Crystal, Symmetry, Method, Calculated absorption edge offset above Eg [eV], Direct-transition absorption onset at α = 10 × 10⁴ cm⁻¹ [eV], Coefficient of direct absorption for 589 nm light [per μm], Ideal PCE at 0.5 μm absorber thickness (direct transitions only) [%]
C12H8FeN4S2, C2/c, r²SCAN+rVV10 shifted to the HSE06 gap, 0.00, 2.68, 0.00, 13.5